Calculated properties

| compound | space group | functional | electron effective mass [electron masses] |
|---|---|---|---|
| InAlGa2O6 | Cm | PBEsol | 0.25 |
| Al2SbP | P-4m2 | PBE | 0.21 |